Within HSE06 hybrid DFT, Se on Si's site in diamond cubic Si (space group Fd-3m) (charge +1, spin 1/2, about Td symmetry, nucleus: Si with 4 Si at 2.35 to 2.36 Å, 3.71 Å from the atom with the most spin, mean of 12 alike) is found to have a spin density integrated over the atom's Voronoi cell of 0.009 electrons, an integrated s spin density inside the atomic PAW sphere of 0.001 electrons, a p contribution to the site's PAW-sphere spin magnetisation of 0.001 electrons and a d-orbital spin population in the atom's PAW sphere of 0.001 electrons.